Calculated properties

Formula & System & Method & Remark & Gibbs free energy increase at 25 °C between the two points that define the ωB97M-V barrier [kJ/mol] \\
\hline
the aqueous cleavage of the Sn-O bond of Sn(OH)3-OSi(OH)3 (a cluster model of a silicate of Sn) by H3PO4 & 3 further explicit waters, etchant at 1 mol/L, a path on which the metal first binds the new group & B3LYP-D4/C-PCM & this method missed its lab check; the vibrations don't confirm a saddle; the metal has fewer neighbors than in many solids, so may react far more easily than its film; the metal may hold too few waters; ωB97M-V's barriers on metals are below measured ones; forms with a further bridge, which can be much lower, were left out & 49.7 \\
the aqueous cleavage of the Si-C bond of Si(OSiH3)2(OH)-CH3 (a cluster model of a low-k organosilicate) by F⁻ & 3 further explicit waters, etchant at 1 mol/L, associative path & B3LYP-D4/C-PCM & this method missed its lab check & 196.5 \\
HF-induced splitting of Si(OSiH3)3-OSiH3 (SiO2 model cluster) at its Si–O bond with H3O⁺ as co-reactant under aqueous conditions & 3 further explicit waters, etchant at 1 mol/L, its parts already together, associative path & B3LYP-D4/C-PCM & this method missed its lab check & 83.9 \\
the aqueous cleavage of the Ge-H bond of Ge(GeH3)(OH)2-H (a cluster model of germanium) by water & 3 further explicit waters, in pure water, associative path & B3LYP-D4/C-PCM & this method missed its lab check; ωB97M-V's barriers for Ge and SiGe are far above those from measured etch rates & 146.0 \\
the aqueous cleavage of the Zn-O bond of Zn(OH)(H2O)2-OZn(OH)(H2O)2 (a cluster model of an oxide of In, Ga, Zn or Sn, such as IGZO or ITO) by NH3 & 3 further explicit waters, etchant at 1 mol/L, a path on which the metal first binds the new group & B3LYP-D4/C-PCM & this method missed its lab check; the metal has fewer neighbors than in many solids, so may react far more easily than its film; the metal may hold too few waters; ωB97M-V's barriers on metals are below measured ones; forms with a further bridge, which can be much lower, were left out & 40.4 \\
aqueous oxidation of the Si-C bond of SiF3-CH3 (a cluster model of a low-k organosilicate) by peracetic acid & 3 further explicit waters, etchant at 1 mol/L, multistep oxidation & B3LYP-D4/C-PCM & this method missed its lab check & 113.3 \\
wet-etch step in which aqueous F⁻ breaks the Ge-Si bond of the SiGe cluster model GeH(SiH3)F-SiH3 & 3 further explicit waters, etchant at 1 mol/L, associative path & B3LYP-D4/C-PCM & this method missed its lab check; ωB97M-V's barriers for Ge and SiGe are far above those from measured etch rates & 161.1 \\
H2F3⁻-mediated Si–N bond breaking in the SiF3-NHSiH3 cluster model of silicon nitride in water & 3 further explicit waters, etchant at 1 mol/L, associative path & B3LYP-D4/C-PCM & this method missed its lab check; ωB97M-V's Si-N barriers are far below those from measured etch rates & 40.0 \\
Si–O bond-breaking step in the wet etching of SiO2 (modeled by the Si(OH)2F-OSiH3 cluster) by aqueous HF with HCl & 3 further explicit waters, etchant at 1 mol/L, its parts already together, associative path & B3LYP-D4/C-PCM & this method missed its lab check & 48.1 \\
wet-etch step in which aqueous F⁻ breaks the Si-O bond of the SiO2 cluster model Si(OH)3-OSiH3 & no further explicit waters, etchant at 1 mol/L, associative path & B3LYP-D4/C-PCM & this method missed its lab check; with so few waters the separated reactants lie too high, so the etchant seems too reactive & 39.3 \\
Si–O scission (cluster: Si(CH3)(OH)2-OH, model for: low-k SiCOH, etchant: aq. HF with H3O⁺) & 3 further explicit waters, etchant at 1 mol/L, its parts already together, associative path & B3LYP-D4/C-PCM & this method missed its lab check & 67.6 \\
the aqueous cleavage of the Si-O bond of Si(OH)3-OPO(OH)2 (a cluster model of phosphosilicate glass) by F⁻ & 3 further explicit waters, etchant at 1 mol/L, associative path & B3LYP-D4/C-PCM & this method missed its lab check & 44.6 \\
the aqueous cleavage of the Si-Si bond of SiH2(OH)-SiF3 (a cluster model of silicon) by F⁻ & 3 further explicit waters, etchant at 1 mol/L, associative path & B3LYP-D4/C-PCM & this method missed its lab check & 34.0 \\
the aqueous cleavage of the Si-O bond of Si(OH)3-OPO(OH)2 (a cluster model of phosphosilicate glass) by HF with H3O⁺ & 3 further explicit waters, etchant at 1 mol/L, its parts already together, associative path & B3LYP-D4/C-PCM & this method missed its lab check & 23.1 \\
aqueous cleavage of the Si-N bond of Si(OH)3-NH2 (a cluster model of silicon nitride) by water (helped by acetic acid) & 3 further explicit waters, etchant at 1 mol/L, associative path & B3LYP-D4/C-PCM & this method missed its lab check; ωB97M-V's Si-N barriers are far below those from measured etch rates & 12.6 \\
Si–Si bond scission by OH⁻ in water for the silicon model cluster SiF3–SiH3 & 3 further explicit waters, etchant at 1 mol/L, associative path & B3LYP-D4/C-PCM & this method missed its lab check & 88.7 \\